Computed values

We ran PBEsol + dilute-defect thermodynamics on Ni on Al's site in Al3Ni (Pnma) (site of multiplicity 4 and symmetry .m.) (remark: not checked against measurements) and found that its effective (Arrhenius) formation energy at 300 °C (stoichiometric crystal) is 1.44 eV, its effective (Arrhenius) formation energy at 300 °C (0.2 at.% excess Al) is 2.85 eV and its effective (Arrhenius) formation energy at 300 °C (0.2 at.% excess Ni) is 0.39 eV.